Computed values

r²SCAN+rVV10 run on WNbSe2Te2 (space group P3m1, trigonal) (remark: doubtful: the average over energy may be far from the value at the Fermi level itself, and can even change the other way) finished: density of states within about 0.2 eV of the Fermi level = 0.534 states/eV per atom
r2SCAN run on Re2AgGa (space group P4/mmm, tetragonal) finished: density of states within about 0.2 eV of the Fermi level = 0.848 states/eV per atom, mean Fermi velocity = 4.536 10⁵ m/s
LDA run on GaAlNAs (space group P3m1) finished: density of states within about 0.2 eV of the Fermi level = 0.143 states/eV per atom
PBEsol run on ordered Zr2Al0.5In0.5N (space group P-6m2, hexagonal) finished: density of states within about 0.2 eV of the Fermi level = 0.385 states/eV per atom
r2SCAN run on Cu3HgC (space group Pm-3m), +2.4% biaxial strain in the (001) plane finished: density of states within about 0.2 eV of the Fermi level = 0.304 states/eV per atom
LDA run on Ta3NbC2N2 (space group P3m1), +2% uniaxial strain along [0001] finished: density of states within about 0.2 eV of the Fermi level = 0.591 states/eV per atom
PBE run on ZrWSi2 (space group Pmmm), at 9 GPa finished: density of states within about 0.2 eV of the Fermi level = 0.543 states/eV per atom, mean Fermi velocity = 5.535 10⁵ m/s
PBE run on W3GaN (space group Pm-3m, cubic) finished: density of states within about 0.2 eV of the Fermi level = 0.487 states/eV per atom
PBEsol run on PtPb4 (space group P4/nbm, tetragonal) finished: density of states within about 0.2 eV of the Fermi level = 0.504 states/eV per atom
PW91 run on cubic perovskite PbMoO3 (space group Pm-3m), on the lattice of BaMoO3 finished: density of states within about 0.2 eV of the Fermi level = 0.447 states/eV per atom
PBE run on Ta (space group Fm-3m) finished: density of states within about 0.2 eV of the Fermi level = 1.229 states/eV per atom, mean Fermi velocity = 5.521 10⁵ m/s
revPBE run on Be3In (space group P-6m2), on the lattice of Be3Al finished: density of states within about 0.2 eV of the Fermi level = 0.251 states/eV per atom, mean Fermi velocity = 9.767 10⁵ m/s
PBE run on Ni3Pd (space group Cmmm, orthorhombic), at 8 gigapascals (remark: doubtful: the average over energy may be far from the value at the Fermi level itself, and can even change the other way) finished: density of states within about 0.2 eV of the Fermi level = 1.390 states/eV per atom
PBE run on Ru4Ir (space group Cm, monoclinic), -3% uniaxial deformation along [010] finished: density of states within about 0.2 eV of the Fermi level = 0.790 states/eV per atom
PBE run on TiNbRu4PtAl3 (space group Amm2, orthorhombic) (remark: doubtful) finished: density of states within about 0.2 eV of the Fermi level = 0.245 states/eV per atom
LAK run on Mg2Co3Cu3C2 (space group P-4m2, tetragonal) (remark: doubtful: a missing or small moment may come from starting with too little spin, or none) finished: density of states within about 0.2 eV of the Fermi level = 0.505 states/eV per atom